Calculated properties

WP (P-6m2), (11-20) surface, 8.0 Å film by DFT (LDA) (remark: doubtful: it includes the strain energy of another functional's geometry) → surface formation energy 2.85 J m⁻²
monoclinic S4SnV (P2/m), 2D sheet, 1 ML by DFT (LDA) → electronic DOS in a window of about ±0.2 eV centered on the Fermi energy 0.440 states/eV per atom, spin polarisation in the vicinity of the Fermi level 34.34 %, maximum spin magnetic moment on a single atom 0.693 μB
orthorhombic scandium monosulphide (Immm) by WC → electronic DOS in a window of about ±0.4 eV centered on the Fermi energy 0.512 states/eV per atom
L21 InMnNi2, (1 1 0) facet, 8.6 Å thick layer by DFT (LDA) → surface formation energy 1.98 J m⁻²
tetragonal BaO12PbSr2Ti4 (P4/mmm) by MACE-MPA-0+D3(BJ) (machine-learned potential) → shear modulus (VRH average) 104.9 GPa, modulus of elasticity (Hill average) 263.5 GPa, C11 326.7 GPa, C12 99.69 GPa, C13 113.1 GPa, C33 314.7 GPa
EuO (Fm-3m) by DFT (r2SCAN) → average vF 1.542 10⁵ m/s, maximum spin magnetic moment on a single atom 6.609 μB; vs experimental value: ordered moment = 6.9 μB (rock salt, for Eu)
rhombohedral ordered In0.5Al0.5N (R-3m), (10-10) facet, 4.5 Å thick layer by DFT (PBE) → surface formation energy 1.74 J m⁻²
Fe2Ni (Cmme) by DFT (PBEsol) → lattice parameter a 2.860 angstrom, unit cell dimension b 3.888 angstrom, cell length c 11.70 angstrom, mass per unit volume 8.700 g/cm³, nearest-neighbor distance averaged over all atoms 2.400 angstrom, shortest interatomic distance d_min 2.394 angstrom
triclinic C4Hf2NbTi (P-1), N_C defect (next to 3 Hf, 1 Nb and 2 Ti), 1 in every 16 substituted by DFT (PBEsol) → electronic DOS in a window of about ±0.4 eV centered on the Fermi energy 0.249 states/eV per atom
beta-anhydrous magnesium chloride (P-3m1), 2D sheet, N = 2 layers by PBE+D3(BJ) → electron affinity 2.26 eV
rock-salt SnTe (Fm-3m), (001) surface, 9.6 Å film by DFT (LDA) → surface formation energy 0.34 J m⁻²
trigonal GeSi9Sn2 (P31m) by MACE-MPA-0 (machine-learned potential) → atomic volume 23.0 Å³ per atom
SeTeW, Nb_W defect in a sheet, 25% Nb doping by DFT (PBE) → thickness t measured between outermost atomic centres 3.496 angstrom, doped-site bond distance d_avg, averaged over the 6 nearest neighbours 2.685 angstrom, ΔA_atom/A_atom 2.983 %
orthorhombic ordered Si0.5Ge0.5 (Pnma) by DFT (PBE) → formation energy 0.03 eV per atom
orthorhombic Cr2Si6W (C222), (0 0 1) facet, 12.8 Å thick layer by DFT (PBE) (remark: doubtful) → workfunction 4.26 eV
orthorhombic AlIn2N3 (Cmc21), (1 0 0) facet, 15.3 Å thick layer by DFT (PBEsol) → IP 5.31 eV
Sr2CuO3 (Immm), (001) surface, 19.0 Å film by RPBE+U (remark: doubtful) → electronic DOS in a window of about ±0.2 eV centered on the Fermi energy 0.122 states/eV per atom
trigonal ordered W0.25Mo0.75N (P-3m1), Ta_W defect, 1 in every 4 substituted by DFT (PBE) → ΔE_sub -1.64 eV
GeSi3 (R3m), Al substituting for Ge, 1 in 7 by DFT (PBE) → ΔE_sub 0.83 eV
Al2PAs (R3m), (11-20) surface, 13.9 Å film by DFT (PBE) → theoretical VBM–CBM gap 0.93 eV
ScB2N3 (C2/m), (100) surface, 10.9 Å film by DFT (r2SCAN) (remark: doubtful: it includes the strain energy of another functional's geometry) → surface formation energy 0.42 J m⁻²
Al2PSb (R3m) by DFT (PBEsol) → lattice parameter a 4.106 angstrom, cell length c 20.24 angstrom, mass per unit volume 3.484 g/cm³, nearest-neighbor distance averaged over all atoms 2.450 angstrom, mean nearest-neighbour (NN) distance of phosphorus for a coordination number of 4 2.441 angstrom
tetragonal CoFe3 (P4/mmm), (1 1 0) facet, 5.9 Å thick layer by DFT (PBEsol) → surface formation energy 2.80 J m⁻²
TaMoN2 (Imm2), (100) surface, 4.3 Å film by DFT (PBEsol) → surface formation energy 2.91 J m⁻²
rhombohedral ordered PbS0.75Se0.25 (R-3m) by DFT (PBEsol) → lattice parameter a 4.209 angstrom, cell length c 41.23 angstrom
wurtzite zinc monoselenide, Sb_Se defect, +0.75% (0001) epitaxial strain, dopant fraction 1/18 by hybrid DFT (HSE06) → theoretical E_gap (HOMO-LUMO) 0.239 eV
trigonal C2GeSi2Sn2Ti (P3m1) by hybrid DFT (HSE06) → maximum spin magnetic moment on a single atom 1.366 μB
Cd3ZnS2Te2 (Cmm2) by PBE+D4 → theoretical widest band gap in the vicinity of the Fermi level 0.493 eV, theoretical E_gap (HOMO-LUMO) 0.493 eV
rutile-type iridium(IV) oxide, neutral V_O defect, calculated in a cell of 24 atoms by DFT (LDA) → electronic DOS in a window of about ±0.4 eV centered on the Fermi energy 0.496 states/eV per atom
rhombohedral ordered CoGe0.25Si0.75 (R3), Ni_Co defect (next to 6 Co, 1 Ge and 6 Si), 25% Ni doping by DFT (PBEsol) → theoretical E_gap (HOMO-LUMO) 0.000 eV
monoclinic CaNb2O8Zr (C2), neutral V_O defect (site 3 of 4), 24-atom supercell, referenced to the pure elements by vdW-DF (remark: doubtful: it includes the strain energy of another functional's geometry) → formation energy 5.96 eV
monoclinic ordered Sn1.5Si1.5N4 (Pm), B_Si defect (site 1 of 3), 1 in every 6 substituted by optB86b-vdW → total spin magnetic moment of the cell 0.999 μB, maximum spin magnetic moment on a single atom 0.190 μB